Computed values

Compound  Space group  System  Method  Calculated band gap [eV]
B₅AlN₄As₂  P3m1, trigonal  -  DFT-HSE06  0.00
GaAl3N2P2  Pm  +4.5% uniaxial strain along [001], other dimensions held  DFT-PBEsol  0.32
Cu₅Ge  R32, rhombohedral  -  DFT-r2SCAN  0.00
Ru2CuAl3  Amm2  -  DFT-PBEsol  0.00
Ba₂PI  R3m, rhombohedral  -  AM05  1.45
HfMnRu2  P4/mmm  on the lattice of NbMnRu2  DFT-HSE06  0.00
Hf4Zr  I4/m  on the lattice of Sc4Zr  HISS  0.00
BaScSe₂F  P4/mmm, tetragonal  -  LAK  1.50
LiAgTe  F4̄3m, cubic  -  DFT-HSE06  0.94
ZrSiC₂  P3m1, trigonal  at 5 GPa  SOGGA11  0.96
Fr2Ag5AuS4  C2/m  -  DD-PBE0  3.21
Lu₂PbI₂  R3̄m, rhombohedral  -  r2SCAN+D3(BJ)  0.27